First-principles data

α-cristobalite SiO2(101) surface with 4.9 single silanol groups per nm², Cl atom (in C6H18ClInSbSi2; bonded to In; accepting an H bond from O) of the adsorbed product of the step O-InCl2* + Sb(SiMe3)3 → O-InCl(Sb(SiMe3)2)* + SiMe3Cl (earlier: InCl3 monomer binds at O-H and loses Cl as HCl), coverage 0.61 × 10¹⁴ cm⁻²
functional: HSE06 ΔSCF on r2SCAN+rVV10 geometries
remark: its lab check passed, but had no case like this; the product may have lower forms; less sure, as electrons probably drifted into a level that the hole pulls down
Cl 2p3/2 BE (vs. E_vac of the adsorbate-free surface, one-point calibration to experiment): 204.38 eV

hydroxylated monoclinic ZrO2(-111), with 4.5 bridging OH per nm², Cl atom (bonded to Ta, and to Zr of the surface) of intact adsorbed TaCl5, coverage 0.75 per nm²
functional: PBEsol ΔSCF on r2SCAN+rVV10 geometries
remark: its lab check passed, but had no case like this; a bond of the surface opens
Cl 2p3/2 BE (vs. E_vac of the adsorbate-free surface, one-point calibration to experiment): 203.43 eV

Si(111):F with a single F on every topmost Si atom, Cl atom (bonded to Si of the surface) of reacted BCl3 (split into BCl2F (with F from the slab, with no bond to the surface) and Cl (on Si)), coverage 0.87 × 10¹⁴ cm⁻²
functional: PBEsol ΔSCF on r2SCAN+rVV10 geometries
remark: its lab check passed, but had no case like this; an idealized termination; other products may be lower
Cl 2p3/2 BE (vs. E_vac of the adsorbate-free surface, one-point calibration to experiment): 205.24 eV

clean Ta(110), Cl atom (bonded to 3 Ta of the surface) of reacted SiMe3Cl (split into C3H9Si (on Ta) and Cl (on Ta)), coverage 0.81 × 10¹⁴ cm⁻²
functional: r2SCAN ΔSCF on r2SCAN+rVV10 geometries
remark: its lab check passed, but had no case like this; other products may be lower
EB(Cl 2p3/2) (EF = 0, calibrated to one experimental line): 199.80 eV

aminated monoclinic HfO2(001) (bridging NH2: 3.8 nm⁻², bridging OH: 3.8 nm⁻²), Cl atom (bonded to Hf; one of 2 alike) of intact adsorbed HfCl4, coverage 0.95 × 10¹⁴ cm⁻²
functional: PBEsol ΔSCF on r2SCAN+rVV10 geometries
remark: its lab check passed, but had no case like this; the surface is metastable, as it has a lower form
Cl 2p3/2 BE (vs. E_vac of the adsorbate-free surface, one-point calibration to experiment): 203.16 eV

hydroxylated (001) face of anatase-phase TiO2 bearing 4.7 terminal OH groups per square nanometer, Cl atom (bonded to Si, and to Ti of the surface; one of 2 alike) of intact adsorbed SiCl4, coverage 0.78 × 10¹⁴ cm⁻²
functional: PBEsol ΔSCF on r2SCAN+rVV10 geometries
remark: its lab check passed, but had no case like this; the real surface's full reconstruction is left out
Cl 2p3/2 BE (vs. E_vac of the adsorbate-free surface, one-point calibration to experiment): 204.66 eV

bare Cu(111), Cl atom (bonded to C, and to Cu of the surface) of intact adsorbed CH3Cl, coverage 1.14 per nm²
functional: RPBE ΔSCF on r2SCAN+rVV10 geometries
EB(Cl 2p3/2) (EF = 0, calibrated to one experimental line): 200.12 eV

bare Si0.5Ge0.5(100), with buckled dimers (p(2×2)), Cl atom (bonded to Zr, and to Si of the surface; one of 2 alike) of intact adsorbed ZrCl4, coverage 0.82 per nm²
functional: PBEsol ΔSCF on r2SCAN+rVV10 geometries
remark: its lab check passed, but had no case like this; one random arrangement of the alloy
Cl 2p3/2 BE (vs. E_vac of the adsorbate-free surface, one-point calibration to experiment): 204.52 eV